First-principles data

Bi2GeO5 (Cm) by r²SCAN (remark: signs depend on the cell's orientation) => piezoelectric strain constant d11 -21.8 pC/N, piezoelectric strain constant d12 -16.0 pC/N, piezoelectric strain constant d13 40.0 pC/N, piezoelectric strain constant d15 8.4 pC/N, piezoelectric strain constant d24 -184 pC/N, piezoelectric strain constant d26 21.8 pC/N
BaCa2Te3 (P-3m1), at 600 kelvin by r2SCAN+rVV10 => cutoff frequency for 50% of the phonon heat transport in 100 nm grains 55 cm⁻¹, cutoff frequency for 90% of the phonon heat transport in 100 nm grains 93 cm⁻¹
CaSn (Cmcm) by r²SCAN => temperature coefficient of resistance (TCR) at 300 K 0.35 % per K, resistivity ρ at T = 77 K 7.3 μΩ cm, ρ_wire (8 nm, 300 K, best of three axes) 59 μΩ cm, current-weighted electron mean free path at 300 K 9.6 nm, Drude relaxation time at 300 K 15 fs, electron thermal conductivity ke at 300 K (WF law) 19 W/m·K
beta-Al2TiO5 (Cmcm) by r²SCAN => electron–LO-phonon coupling constant αe 3.90, electron polaron stabilization energy 383 meV, polaron-renormalized electron effective mass 7.3 m_0, αh 2.48, hole-polaron binding energy Eb 240 meV, m_pol (holes) 2.0 m_0
cristobalite-type PON (I212121), n-type conduction by r2SCAN + spin-orbit coupling => S (300 K, doping 1e+18 cm⁻³) -478 uV/K, S (300 K, doping 1e+19 cm⁻³) -286 uV/K, S (300 K, doping 1e+20 cm⁻³) -143 uV/K, S (300 K, doping 1e+21 cm⁻³) -57 uV/K
Ga2Cr4O9 (P-3c1) by r2SCAN+U and HSE06 => highest polar longitudinal optical phonon frequency 738 cm⁻¹
CaMn2O4 marokite, at 300 kelvin by r2SCAN+U => median phonon mean free path for heat conduction 24 nm, median group velocity vg of the heat carriers 3.6 km s⁻¹, τ_median of heat-conducting phonons 5.5 ps
MoP (Pnma) by r²SCAN => a-axis resistivity at 300 K 32 μΩ cm, electrical resistivity along the b axis at 300 K 40 μΩ cm, ρc(300 K) 71 μΩ cm
KBaPO4 (Pnma), holes by HSE06 + spin-orbit coupling (remark: The holes are so heavy that they may hop rather than move in bands, which the calculation assumes) => S (300 K, doping 1e+18 cm⁻³) 772 uV/K, S (300 K, doping 1e+19 cm⁻³) 574 uV/K, S (300 K, doping 1e+20 cm⁻³) 376 uV/K, S (300 K, doping 1e+21 cm⁻³) 181 uV/K
Mg2TeO5 (C2/c) by r²SCAN => rms vibrational amplitude of Mg in the a direction at 298 K 0.072 Å, RMS atomic displacement (Mg, b axis, 298 K) 0.072 Å, rms displacement of Mg along c at 298 K 0.080 Å, rms vibrational amplitude of Te in the a direction at 298 K 0.057 Å, RMS atomic displacement (Te, b axis, 298 K) 0.051 Å, rms displacement of Te along c at 298 K 0.054 Å
HgWO4 (C2/c), at 600 kelvin by r²SCAN => lattice thermal conductivity along the a axis within a single 100 nm grain 1.9 W/m·K, single-grain lattice thermal conductivity κl (b axis, 100 nm grain) 0.81 W/m·K, c-axis lattice thermal conductivity of a single 100 nm grain 1.7 W/m·K
Pr(SO4)Cl (P21/c) by r²SCAN => highest polar longitudinal optical phonon frequency 1287 cm⁻¹
Cs2LiScCl6 (R-3m) by HSE06 => electronic dielectric constant 2.89, refr. index 1.70, optical birefringence 0.006, reflectivity below the band gap 0.067, clamped-ion polarisability 24.8 Å³ per formula unit
MnO2 (I4/m) by r2SCAN+U => rms displacement of Mn along c at 298 K 0.049 Å, rms vibrational amplitude of manganese in a direction perpendicular to c at 298 K 0.060 Å, rms displacement of O along c at 298 K 0.061 Å, rms vibrational amplitude of oxygen in a direction perpendicular to c at 298 K 0.073 Å
NiP2O7 (P21) by r2SCAN+U => F_vib(50 K) 99 meV atom⁻¹, F_vib(100 K) 98 meV atom⁻¹, F_vib(200 K) 92 meV atom⁻¹, F_vib(298 K) 81 meV atom⁻¹, F_vib(600 K) 17 meV atom⁻¹, F_vib(1000 K) -118 meV atom⁻¹
Al5C3N (P63mc), at 300 K by r²SCAN => median phonon mean free path for heat conduction 45 nm, median group velocity vg of the heat carriers 5.4 km s⁻¹, τ_median of heat-conducting phonons 9.0 ps